First-principles data

Crystal & Symmetry & Functional & Result \\
\hline
Co3MnSc2 & R-3m, No. 166 & revTPSS & maximum local moment m_max 2.13 Bohr magnetons; saturation magnetisation μ_0M_s 0.51 T; absolute spin polarisation at the Fermi level 6 %; energy gain of the FM state over the most stable alternative spin configuration 12 meV per magnetic atom \\
AlNb4C2 & Cmcm, No. 63 & r2SCAN meta-GGA & r2SCAN Fermi-surface spread of the superconducting gap Δk, including any spin-orbit correction 68 %; clean-limit λL (r2SCAN, SOC-corrected where applicable) 70 nm; coherence length ξ of the defect-free superconductor from r2SCAN, with any correction for spin-orbit interaction 344 nm; product λ⟨ω²⟩ of EPC constant and mean square phonon frequency in r2SCAN, with any SOC correction 591 meV²; logarithmic average phonon frequency ω_log in r2SCAN, including any spin-orbit correction 25.4 meV \\
SnTiTe4 & Cmc21, No. 36 & HSE06+D3 & calculated direct band gap 0.49 eV; D_calc 6.84 g/cm^3; energy above the convex hull of competing phases 44 meV atom⁻¹ \\
LaThCo4 & R3m & r2SCAN meta-GGA & calculated band gap 0.00 eV \\